Calculated properties

When Nb2MoSi6 [C222] is calculated with r2SCAN, the enthalpy of formation is -0.49 eV atom⁻¹.
We ran TM on WVIr2 [P4/mmm] (remark: doubtful: the cell isn't fully relaxed) and found that its enthalpy of formation is -0.37 eV atom⁻¹.
When CaEuPdPtGe6 [Amm2] is calculated with r2SCAN, the enthalpy of formation is -0.60 eV atom⁻¹.
When In6PN4Sb [P3m1] is calculated with MS1, the enthalpy of formation is 0.19 eV atom⁻¹.
We ran PET-OMat-S (machine-learned potential) on Mg2NiAl3 [P63/mmc] and found that its enthalpy of formation is -0.23 eV atom⁻¹.
When BaMg3 [P63/mmc] is calculated with r2SCAN, the enthalpy of formation is 0.03 eV atom⁻¹.
We ran PBEsol on La2Al3Ge [P-6m2] and found that its enthalpy of formation is -0.58 eV atom⁻¹.
When In2GaAlSb4 [Cm] is calculated with PBEsol, the enthalpy of formation is -0.08 eV atom⁻¹.
When InGa3As2Sb2 [R3m] is calculated with optB88-vdW, the enthalpy of formation is -0.19 eV atom⁻¹.
When Cs4KH5 [R-3m] is calculated with r2SCAN+SOC, the enthalpy of formation is -0.26 eV atom⁻¹.
We ran PBEsol on CdTa2O6 [Imm2] and found that its enthalpy of formation is -2.50 eV atom⁻¹.
We ran rev-vdW-DF2 on MgHfSb [P4/nmm] and found that its enthalpy of formation is -0.45 eV atom⁻¹.
We ran MACE-MPA-0 (machine-learned potential) on SrNiGe2 [R-3m] and found that its enthalpy of formation is -0.51 eV atom⁻¹.
When V2NbC2 [C2/c] is calculated with r2SCAN+SOC, the enthalpy of formation is -0.61 eV atom⁻¹.
When In3Ga2AlP6 [C222] is calculated with PBEsol+D3 (remark: doubtful: it includes the strain energy of another functional's geometry), the enthalpy of formation is -0.32 eV atom⁻¹.
When Fe7Ga [Fm-3m] is calculated with r2SCAN+rVV10, the enthalpy of formation is 0.00 eV atom⁻¹.